DFT results

formula & system & theory & remark & electronic free energy relative to AbA BaB stacking with 3×10¹³ holes per cm² [meV per unit cell] & electronic free energy relative to AbA BaB stacking with 1×10¹³ holes per cm² [meV per unit cell] & electronic free energy relative to AbA BaB stacking with 0.3×10¹³ holes per cm² [meV per unit cell] & electronic free energy relative to AbA BaB stacking with no carriers [meV per unit cell] & electronic free energy relative to AbA BaB stacking with 0.3×10¹³ electrons per cm² [meV per unit cell] & electronic free energy relative to AbA BaB stacking with 1×10¹³ electrons per cm² [meV per unit cell] \\
\hline
AbA-CbC-stacked antiparallel bilayer with MoSe$_{2}$ on top of WSe$_{2}$ & notation starts at the bottom, capitals mark anions, common in-plane lattice imposed, charge added by symmetric dual gating, carriers thermalized at 300 K, structure kept fixed & r²SCAN+rVV10 & not checked against measurements & 22.08 & 21.73 & 21.56 & 21.47 & 21.47 & 21.52 \\